Simulation summary

film of hcp Os (10-10) on tetragonal SnO (001)
functional: r2SCAN+rVV10
shortest distance across the interface: 2.53 Å
interface dipole (ID): 0.847 eV

Sc2InSbTe2 (space group P-4m2)
functional: DFT (PBEsol)
volume: 24.1 A^3/atom

Sr-ended orthorhombic perovskite-structured SrHfO3 (101) covered by Ir (001)
functional: r2SCAN+rVV10
equilibrium interfacial distance d0: 2.29 Å

Al2Si8C9O (space group P3m1)
functional: r2SCAN+rVV10
bulk modulus: 210 GPa

film of TiO2 (101) (P42/mnm) on hexagonal PrBr3 (10-10)
functional: r2SCAN+rVV10
work of separation (WoS): 0.620 J m⁻²
shortest distance across the interface: 2.50 Å
interface dipole (ID): -0.0673 eV

1L-CdI2/1L-HfSSe
functional: r2SCAN+rVV10 with HSE06 band edges
conduction band step from the bottom layer to the top layer: 1.22 eV

TaNiAl (space group Cmcm), partner: sapphire(0001)
functional: DFT (r2SCAN)
W_adh with a sapphire (0001) substrate from r²SCAN: 2.46 J m⁻²

Ni3Al gate electrode on a-HfO2
functional: r2SCAN with HSE06 band edges
remark: a learned potential made the glass; doubtful
φBp: 3.85 eV

Pm-3m Ti3AlN(111) on P63mc ZnO(11-20)
functional: r2SCAN+rVV10
remark: this method failed a lab check: work of separation
work of separation (WoS): 3.43 J m⁻²

film of cubic FeCo (110) on fluorite-type HgF2 (110)
functional: r2SCAN+rVV10
remark: this method failed a lab check: work of separation
work of separation (WoS): 2.42 J m⁻²

film of cubic NaBr (110) on orthorhombic TlI (010), lattice match 3
functional: r2SCAN+rVV10
work of separation (WoS): 0.279 J m⁻²
shortest distance across the interface: 3.15 Å
interface dipole (ID): -0.00688 eV

film of body-centered tetragonal In (110) on cubic ZnS (110), lattice match 2
functional: r2SCAN+rVV10
shortest distance across the interface: 2.61 Å
interface dipole (ID): -0.834 eV

film of cubic Co2MnSi (110) on zinc-blende BeTe (110)
functional: r2SCAN+rVV10
shortest distance across the interface: 2.30 Å
interface dipole (ID): 0.754 eV

PbTiO3–CaZrO3 heterointerface, strained to SrTiO3 (001)
functional: a dielectric-dependent hybrid + SOC
remark: this method failed a lab check: barrier for electrons
conduction band step from the first layer to the second layer: 2.31 eV

KTaO3 (space group R-3)
functional: DFT (r2SCAN)
ρ_calc: 5.85 g/cm^3
decomposition energy (negative if stable): 49 meV/atom
cohesion energy: 6.34 eV atom⁻¹
lab value: KTaO3 (cubic perovskite, Pm-3m): density = 7.022 g/cm³ (calculated from crystal structure)

film of cubic CdS (110) on monoclinic As2S3 (010)
functional: r2SCAN+rVV10
work of separation (WoS): 0.348 J m⁻²
shortest distance across the interface: 3.01 Å
interface dipole (ID): 0.522 eV